We ran RPBE//rev-vdW-DF2 on H loss from cyclo[C(CH2CH3)CH2CH2CHCHCH]* to the surface, giving cyclo[C(CH2CH3)CH2CHCHCHCH]* + H*, on Mo(111) and found that its barrier height from the adsorbed reactant to the transition state is 0.40 eV and its apparent activation energy relative to the gas-phase reactant is -0.35 eV. We ran CCSD(T)//ωB97X-D3(BJ) on the gas-phase dissociative electron attachment e⁻ + AsEt3 → AsEt2 + C2H5⁻ (remark: not checked against measurements) and found that its thermodynamic threshold (T = 0 K) is 2.89 eV. When the reaction AlH3(N(CH3)3)* → AlH2(N(CH3)3)* + H* on Al-terminated θ-CuAl2(001) precovered with 8.2 Cl per nm² (1.46 nm² cell) is calculated with RPBE//rev-vdW-DF2 (remark: the surface itself rearranges; the saddle has no imaginary mode on a rigid slab; the layer rearranges into a higher form than its reference, and a lower one may exist), the barrier height from the adsorbed reactant to the transition state is 0.49 eV. We ran PBEsol on a (101) superlattice of rutile TiO2 and SiO2 (1 and 1 cation planes in turn, stress-free, space group P21) (remark: not checked against measurements) and found that its min. optical phonon freq. at Γ (24 atoms/cell, no NAC) is 117 1/cm and its highest Γ-point optical phonon frequency (24-atom cell, without LO-TO splitting) is 885 1/cm. When an N dangling bond (backed by three Ga) with added H near the interface of Si3N4 on the polar faces of Al0.25Ga0.75N (in the Al0.25Ga0.75N, 1.0 Å away from interface 2 with Si3N4, nitrogen face (000-1)) is calculated with r2SCAN (remark: one site in one model; shallow levels aren't counted; a lower structure may be missing), the q (E_VBM ≤ EF ≤ E_CBM, Al0.25Ga0.75N) is 0.00 e. We ran transition-state theory on r²SCAN+rVV10 on the etch step (*O)2Si(OH)2 + HF(g) → (*O)2SiF(OH) + H2O(g) (HF replacing OH, with a neighbouring group of the surface as the proton's relay) on hydroxylated α-quartz SiO2(0001) with 9.7 geminal silanols per nm² (A = 1.44 nm² per surface cell) (remark: this method missed its lab check on barriers; a lower path may exist) and found that its log10 of the reaction rate per free site (s⁻¹) from the gas at 1 Torr and 25 °C is -8.9, its log10 of the reaction rate per free site (s⁻¹) from the gas at 1 Torr and 250 °C is -4.3, its log10 of the reaction rate per free site (s⁻¹) from the gas at 1 Torr and 600 °C is -1.9, its log10 of the rate coefficient in s⁻¹ for crossing the activation barrier from the adsorbed state, 25 °C is -7.9, its log10 of the rate coefficient in s⁻¹ for crossing the activation barrier from the adsorbed state, 250 °C is 0.6 and its log10 of the rate coefficient in s⁻¹ for crossing the activation barrier from the adsorbed state, 600 °C is 5.1. We ran harmonic transition-state theory on optB88-vdW//rev-vdW-DF2 on the elementary step Ru(PF3)3* + * → Ru(PF3)2* + PF3* on Al-terminated RuAl(100) (remark: the same calculation in rev-vdW-DF2 missed its lab check on barriers; the barrier may be too low, as DFT didn't follow the whole path) and found that its log10(k1/s⁻¹), forward step, T = 200 °C is 1.6, its log10(k1/s⁻¹), forward step, T = 300 °C is 3.7 and its log10(k1/s⁻¹), forward step, T = 400 °C is 5.2. When AlMe3 adsorbed on bare Cu(110) (coverage 0.93 per nm², intact) is calculated with r²SCAN+rVV10, the adsorption-induced deformation energy of the surface is 0.11 eV, the adsorbate deformation energy is 1.38 eV, the interaction energy of the strained adsorbate and surface in the distortion/interaction analysis is -3.37 eV and the E_ads,nl (nonlocal dispersion part of the adsorption energy) is -0.53 eV. When the reaction Ru(tmm)* + O* → Ru(CH2C(CH)CH2)* + OH* on Ru(0001) (tmm: trimethylenemethane) is calculated with r²SCAN+rVV10//rev-vdW-DF2 (remark: this method puts whole depositions too far uphill), the energy change of the surface reaction, each species adsorbed on its own is 0.41 eV. We ran r2SCAN on Ti on Si's site in Si2CN4 in Aea2 (remark: this charge state isn't settled) and found that its nearest-neighbour Ti–N distance, charge state +1 is 1.88 Å, its displacement of Ti from the lattice site in charge state +1 is 0.13 Å, its nearest-neighbour Ti–N distance, charge state 0 is 1.89 Å, its displacement of Ti from the lattice site in charge state 0 is 0.14 Å, its nearest-neighbour Ti–N distance, charge state -1 is 1.96 Å and its displacement of Ti from the lattice site in charge state -1 is 0.26 Å. We ran LC-ωPBE-D3(BJ)/SMD//B3LYP-D4 on Si(SiH3)F2-SiH3 + HF + H3O⁺ (aqueous Si–Si cleavage, Si cluster model) (explicit solvation by 3 extra waters, 1 molar etchant in preassociated form, associative channel) (remark: this method missed its lab check) and found that its complexation free energy at 25 °C (reactant complex minus separated reactants) is 28.0 kJ/mol, its first transition-state free energy with respect to infinitely separated reactants (silicon–fluorine bond formation and hydrogen transfer, 25 °C) is 48.0 kJ/mol, its Gibbs free energy of the intermediate (adduct) relative to the separated reactants at 25 °C is 45.0 kJ/mol, its free-energy change at 25 °C on going from the separated reactants to the second transition state (in which Si–Si breaks and H is transferred) is 125.5 kJ/mol and its ΔG of the product complex vs. separated reactants (25 °C) is -82.9 kJ/mol. We ran r²SCAN-D4/SMD//B3LYP-D4 with no outer waters and a literature proton hydration energy on the aqueous half-reaction [VF3(H2O)3] + e⁻ ⇌ [VF3(H2O)3]⁻ (remark: the same calculation in ωB97M-V/SMD missed its lab check; the method's mean absolute error on like measurements is 0.26 V) and found that its E⁰ vs. standard hydrogen electrode is -1.78 V.